Simulation summary

According to DFT-r2SCAN, an O atom (bonded to 2 In and 2 Zn; 3.17 Å from the defect) at an O vacancy holding one H (charge -1; as H on metal; the missing O was bonded to 2 Ga and 1 Zn; nearest metals Ga at 1.4 Å, Ga at 1.4 Å, Zn at 1.9 Å, Ga at 3.8 Å and In at 3.8 Å) in a-InGaZnO4 at a low density of 5.24 g/cm³ (remark: not checked against measurements; a learned potential made the glass; metals trap two of the electrons, and in HSE06 such forms are almost never as stable as charge +1; without the cell's charged background, about 0.2 eV higher per unit of positive charge; with the core hole its sign may differ) has an O 1s binding energy shift without final-state effects, relative to the O average in the defect-free film of -0.08 eV and an initial-state O 1s core-level shift (CLS) from the same atom's binding energy in the pristine structure of -0.08 eV.